Task: estimate the HSE06 on r²SCAN geometries result for a Zn atom (bonded to 4 O; 3.87 Å from the defect) at an O vacancy (charge 0; the missing O was bonded to 4 In; nearest metals In at 1.4 Å, In at 2.0 Å, In at 2.4 Å, In at 2.5 Å and Zn at 3.3 Å) in amorphous InZnO_x (In/Zn = 1/1) (remark: such values missed their lab check; a learned potential made the glass).
Answer: ⁶⁷Zn C_Q 20.7 MHz

Task: estimate the rev-vdW-DF2 result for the reaction TaBr5* → TaBr4* + Br* on Si-terminated TaSi2(10-12) precovered with 6.5 Br per nm² (1.53 nm² cell) (remark: this method missed its lab check on clean surfaces' barriers; only an estimate, as no saddle converged).
Answer: activation energy from the adsorbed reactant 1.44 eV and apparent activation energy relative to the gas-phase reactant 0.96 eV

Task: estimate the r2SCAN meta-GGA result for a free-standing (001) nanofilm (thickness 1.29 nm) of Pt₂Si (diplatinum silicide) (I4/mmm) (9-layer slab, Si-terminated on both sides) (remark: this method missed its lab check on elements' work functions).
Answer: WF 5.01 eV

Q: What does HSE06 hybrid DFT give for Si on C's site next to Si on C's site in 4H-SiC (P63mc) (4H polytype, charge +1, spin 1/2, on the hexagonal site of C and the hexagonal site of C, about Cs symmetry, nucleus: Si with 2 C at 1.81 Å and 2 Si at 2.17 Å, 2.17 Å from the atom with the most spin)?
A: The Voronoi spin population of the atom is 0.139 electrons, the atomic s spin population ρ_s (PAW sphere) is 0.004 electrons, the PAW-sphere p spin population of the atom is 0.073 electrons and the d-orbital spin population in the atom's PAW sphere is 0.009 electrons.

Task: estimate the r²SCAN+rVV10 on r²SCAN geometries result for Ru_i in amorphous MgAl₂O₄ (charge q = +1, average of all cells) (remark: not checked against measurements; a learned potential made the glass; a lower path may be missing).
Answer: activation barrier for moving 10 Å from the ground-state site 2.21 eV

Task: estimate the HSE06 ΔSCF on r²SCAN+rVV10 geometries result for a C atom (bonded to 3 H and O) of intact adsorbed MeOH on pristine (101̄0)-oriented slab of wurtzite-phase ZnO (surface coverage 0.75 nm⁻²).
Answer: E_B(C 1s) (adsorbate-free surface E_vac = 0, calibrated to one experimental line) 291.89 eV

Q: What does optB88-vdW//rev-vdW-DF2 give for the reaction Al(C2H5)2(dmap)* → Al(C2H5)(dmap)* + C2H5* on Al/Cu-terminated θ-CuAl2(101) (dmap: 1-dimethylamino-2-propoxide) (remark: this method puts whole depositions too far uphill)?
A: The reaction energy E_rxn, non-interacting separate adsorbates is -0.34 eV.

Task: estimate the DLPNO-CCSD(T)/CBS//B3LYP-D4 plus ωB97M-V/SMD solvation result for the Si–O bond-breaking reaction with two HF in aqueous etching of SiO₂, modeled by the Si(OSiH₃)(OH)₂-OH cluster (3 more waters included explicitly, 1 mol dm⁻³ etchant with its components already associated, proceeds associatively, not by the lowest path found) (remark: this method missed its lab check).
Answer: maximum Gibbs energy rise from the reactants or any minimum to a later transition state at 25 °C 72.5 kJ mol⁻¹